Simulation summary

tetragonal Ni₉CuGa₂ [P4/mmm] | r²SCAN + SOC | anisotropy constant K -0.19 MJ/m³ | magnetic anisotropy energy (MAE) -0.018 meV per magnetic atom
Mg2CoPd9 [P4/mmm] | r²SCAN + SOC | anisotropy constant K 0.013 MJ/m³ | magnetic anisotropy energy (MAE) 0.015 meV per magnetic atom
orthorhombic TiMnSb [Pnma] | r²SCAN + SOC | anisotropy constant K 0.026 MJ/m³ | magnetic anisotropy energy (MAE) 0.0091 meV per magnetic atom | μ₀H_a 0.16 T | magnetic hardness parameter 0.43 | theoretical maximum energy product 34 kJ/m³
ScFeGa2 [Cmcm] | r²SCAN + SOC | anisotropy constant K 0.11 MJ/m³ | magnetic anisotropy energy (MAE) 0.042 meV per magnetic atom | μ₀H_a 0.67 T | magnetic hardness parameter 0.92 | theoretical maximum energy product 31 kJ/m³
tetragonal Ti₂Co₂Au [P4/mbm] | r²SCAN + SOC | anisotropy constant K 3.09 MJ/m³ | magnetic anisotropy energy (MAE) 0.66 meV per magnetic atom
orthorhombic Ni₁₄RuCu [Amm2] | r²SCAN + SOC | anisotropy constant K 0.085 MJ/m³ | magnetic anisotropy energy (MAE) 0.0061 meV per magnetic atom
rhombohedral GdAlO₃ (gadolinium aluminate) [R3̄c] | r²SCAN + SOC | anisotropy constant K 0.11 MJ/m³ | magnetic anisotropy energy (MAE) 0.034 meV per magnetic atom
trigonal CsVMo₂O₈ [P3̄m1] | r²SCAN + SOC | anisotropy constant K 0.056 MJ/m³ | magnetic anisotropy energy (MAE) 0.080 meV per magnetic atom
hexagonal Co₆Ge₂P [P6̄2m] | r²SCAN + SOC | anisotropy constant K 0.11 MJ/m³ | magnetic anisotropy energy (MAE) 0.012 meV per magnetic atom | μ₀H_a 0.44 T | magnetic hardness parameter 0.60 | theoretical maximum energy product 78 kJ/m³
rhombohedral Hf₃Fe₈Ga [R3m] | r²SCAN + SOC | anisotropy constant K -0.41 MJ/m³ | magnetic anisotropy energy (MAE) -0.053 meV per magnetic atom
tetragonal Ca₂Mn₂As₂N [I4/mmm] | r²SCAN + SOC | anisotropy constant K -0.42 MJ/m³ | magnetic anisotropy energy (MAE) -0.17 meV per magnetic atom
Ti3MnGa2C2 [P3m1] | r²SCAN + SOC | anisotropy constant K -0.14 MJ/m³ | magnetic anisotropy energy (MAE) -0.089 meV per magnetic atom
D019 Ni₃In | r²SCAN + SOC | anisotropy constant K 0.42 MJ/m³ | magnetic anisotropy energy (MAE) 0.044 meV per magnetic atom
triclinic C₁₄H₈Mn₂N₁₂W [P1̄] | r²SCAN + SOC | anisotropy constant K 0.034 MJ/m³ | magnetic anisotropy energy (MAE) 0.051 meV per magnetic atom
tetragonal LaMnO₄ [I4₁/amd] | r²SCAN + SOC | anisotropy constant K 0.10 MJ/m³ | magnetic anisotropy energy (MAE) 0.059 meV per magnetic atom
tetragonal NbMn₂Pt₉ [P4/mmm] | r²SCAN + SOC | anisotropy constant K -1.95 MJ/m³ | magnetic anisotropy energy (MAE) -1.1 meV per magnetic atom
Hf5FeRu4 [P4/mmm] | r²SCAN + SOC | anisotropy constant K 0.070 MJ/m³ | magnetic anisotropy energy (MAE) 0.072 meV per magnetic atom
Rh2O3(II)-type ferric oxide [Pbcn] | r²SCAN + SOC | anisotropy constant K 0.11 MJ/m³ | magnetic anisotropy energy (MAE) 0.017 meV per magnetic atom [measured: Fe2O3 (γ, cubic): magnetic anisotropy constant = -0.0046 MJ/m³ (powder)]
hexagonal Ba₃Fe₂IrO₉ [P6₃mc] | r²SCAN + SOC | anisotropy constant K 3.20 MJ/m³ | magnetic anisotropy energy (MAE) 1.4 meV per magnetic atom
Ni2MnGa [I4/mmm] | r²SCAN + SOC | anisotropy constant K -0.33 MJ/m³ | magnetic anisotropy energy (MAE) -0.033 meV per magnetic atom [measured: Ni2MnGa (martensite): magnetic anisotropy constant = 0.117 MJ/m³ (single crystal, uniaxial constant Ku, martensite phase)]
CrNi14Zn [P4/mmm] | r²SCAN + SOC | anisotropy constant K 0.058 MJ/m³ | magnetic anisotropy energy (MAE) 0.0048 meV per magnetic atom
Ti4CoCu [P4/mmm] | r²SCAN + SOC | anisotropy constant K -0.024 MJ/m³ | magnetic anisotropy energy (MAE) -0.014 meV per magnetic atom
orthorhombic ordered V₃Sn₀.₅Ge₀.₅ [Amm2] | r²SCAN + SOC | anisotropy constant K 0.14 MJ/m³ | magnetic anisotropy energy (MAE) 0.017 meV per magnetic atom | μ₀H_a 1.8 T | magnetic hardness parameter 2.12 | theoretical maximum energy product 8 kJ/m³
tetragonal VFe₈ [I4/mmm] | r²SCAN + SOC | anisotropy constant K -0.052 MJ/m³ | magnetic anisotropy energy (MAE) -0.0039 meV per magnetic atom
rhombohedral FeV₃S₆ [R3̄] | r²SCAN + SOC | anisotropy constant K -0.32 MJ/m³ | magnetic anisotropy energy (MAE) -0.087 meV per magnetic atom
MnPt2Sn4 [R-3m] | r²SCAN + SOC | anisotropy constant K -0.087 MJ/m³ | magnetic anisotropy energy (MAE) -0.082 meV per magnetic atom
monoclinic LaVOSe₂ [C2/m] | r²SCAN + SOC | anisotropy constant K 0.038 MJ/m³ | magnetic anisotropy energy (MAE) 0.023 meV per magnetic atom
hexagonal Mo₄Fe₃ [P6/mmm] | r²SCAN + SOC | anisotropy constant K 5.93 MJ/m³ | magnetic anisotropy energy (MAE) 1.2 meV per magnetic atom
BaLa2Cr2TiO9 [Cmmm] | r²SCAN + SOC | anisotropy constant K 0.015 MJ/m³ | magnetic anisotropy energy (MAE) 0.0085 meV per magnetic atom
hexagonal V₅Si₃ (pentavanadium trisilicide) [P6₃/mcm] | r²SCAN + SOC | anisotropy constant K 0.023 MJ/m³ | magnetic anisotropy energy (MAE) 0.0050 meV per magnetic atom
tetragonal Cs₄CrS₄ [P4₂/nmc] | r²SCAN + SOC | anisotropy constant K -0.0074 MJ/m³ | magnetic anisotropy energy (MAE) -0.015 meV per magnetic atom
GeV4Se8 [I-4m2] | r²SCAN + SOC | anisotropy constant K 0.062 MJ/m³ | magnetic anisotropy energy (MAE) 0.027 meV per magnetic atom | μ₀H_a 0.48 T | magnetic hardness parameter 0.87 | theoretical maximum energy product 20 kJ/m³